{"compound": "ZrO2:(Sc,Mo) in the polar Pca2₁ phase, on 12.5% and 6.25% of cation sites respectively", "system": "zero stress, single Zr26Sc4Mo2O64 SQS, homogeneous polarization switching via the tetragonal phase", "method": "r2SCAN+rVV10", "remark": "not checked against measurements", "switching barrier [meV per formula unit]": 21.0, "energy of the reversed state relative to the start, with the dopants left in place [meV per formula unit]": 1.7, "spontaneous polarization (half the charge switched along c) [μC/cm²]": 48.9}
{"compound": "wurtzite ZnO with Na on 4.17% of the cation sites and compensating vacancies on 2.08% of the O sites", "system": "zero stress, single Zn46Na2O47 SQS, lowest-energy unconstrained switching path found, 48 f.u. reversed", "method": "GGA-PBEsol", "remark": "not checked against measurements", "switching barrier [meV per formula unit]": 49.0}
{"compound": "wurtzite BeO containing 16.7 at.% zinc relative to total cations", "system": "zero stress, single Be40Zn8O48 SQS, lowest-energy unconstrained switching path found, 48 f.u. reversed", "method": "r2SCAN+rVV10", "remark": "not checked against measurements", "switching barrier [meV per formula unit]": 59.2}
{"compound": "ZrO2:(Al,Ta) in the polar Pca2₁ phase, on 6.25% and 6.25% of cation sites respectively", "system": "(001) film under 0% biaxial strain, one quasirandom Zr28Al2Ta2O64 supercell, lowest of the unconstrained polarization-reversal paths found, 32 f.u. reversed", "method": "HSE06 on r2SCAN+rVV10 geometries", "remark": "not checked against measurements", "switching barrier [meV per formula unit]": 17.6}
{"compound": "charge-compensated Y/Ti co-doped polar orthorhombic HfO2 (Pca2_1) with Y on 12.5% and Ti on 6.25% of cation sites and vacancies on 3.12% of O sites", "system": "zero stress, single Hf26Y4Ti2O62 SQS cell, homogeneous polarization switching with polar and spacer layers interchanged", "method": "LDA", "remark": "not checked against measurements; the polar phase is strongly distorted", "switching barrier [meV per formula unit]": 59.2, "energy of the reversed state relative to the start, with the dopants left in place [meV per formula unit]": 54.4, "spontaneous polarization (half the charge switched along c) [μC/cm²]": 42.1}
{"compound": "polar orthorhombic (Pca21) ZrO2 with Nd on 6.25% of the cation sites and compensating vacancies on 1.56% of the O sites", "system": "(001) film at -2% biaxial strain, one quasi-random Zr30Nd2O63 cell, uniform polarization reversal with oxygen crossing the cation planes, through Pbcm", "method": "HSE06 on r2SCAN+rVV10 geometries", "remark": "not checked against measurements", "switching barrier [meV per formula unit]": 140.7}
{"compound": "polar orthorhombic (Pca21) Hf0.5Zr0.5O2 with Tm on 12.5% of the cation sites and compensating vacancies on 3.12% of the O sites", "system": "stress-free, one quasi-random Hf14Zr14Tm4O62 cell, uniform polarization reversal with the polar and spacer layers swapping roles", "method": "GGA-PBEsol", "remark": "not checked against measurements", "switching barrier [meV per formula unit]": 38.8, "energy of the reversed state relative to the start, with the dopants left in place [meV per formula unit]": 38.1, "spontaneous polarization (half the charge switched along c) [μC/cm²]": 40.7}
{"compound": "Hf0.5Zr0.5O2:Ga (Pca2₁, 12.5% cation-site substitution, 3.12% of O sites vacant for charge balance)", "system": "film orientation (001), biaxial strain -2%, one Hf14Zr14Ga4O62 SQS, switching path: uniform, polar ↔ spacer layer swap", "method": "GGA-PBEsol", "remark": "not checked against measurements", "switching barrier [meV per formula unit]": 47.6, "energy of the reversed state relative to the start, with the dopants left in place [meV per formula unit]": 46.4, "spontaneous polarization (half the charge switched along c) [μC/cm²]": 46.0}
{"compound": "polar orthorhombic (Pca21) HfO2 with Ti on 12.5% of the cation sites", "system": "biaxially strained (0%) (111) film, single Hf28Ti4O64 SQS, coherent polarization reversal through the tetragonal structure", "method": "LDA", "remark": "not checked against measurements; the tetragonal structure is distorted", "switching barrier [meV per formula unit]": 72.2, "energy of the reversed state relative to the start, with the dopants left in place [meV per formula unit]": 1.9, "spontaneous polarization (half the charge switched along c) [μC/cm²]": 58.6}
{"compound": "Mg-Mo co-doped wurtzite GaN with 12.5% Mg and 4.17% Mo on the cation sites", "system": "zero stress, single Ga40Mg6Mo2N48 SQS, lowest-energy unconstrained switching path found, 48 f.u. reversed", "method": "LDA", "remark": "not checked against measurements", "switching barrier [meV per formula unit]": 100.8}
{"compound": "Zn-Ge co-doped wurtzite GaN with 12.5% Zn and 12.5% Ge on the cation sites", "system": "zero stress, single Ga36Zn6Ge6N48 SQS, lowest-energy unconstrained switching path found, 48 f.u. reversed", "method": "r²SCAN", "remark": "not checked against measurements", "switching barrier [meV per formula unit]": 104.5}
{"compound": "wurtzite BeO containing 8.33 at.% zinc relative to total cations", "system": "zero stress, single Be44Zn4O48 SQS, lowest-energy unconstrained switching path found, 48 f.u. reversed", "method": "GGA-PBEsol", "remark": "not checked against measurements", "switching barrier [meV per formula unit]": 52.3}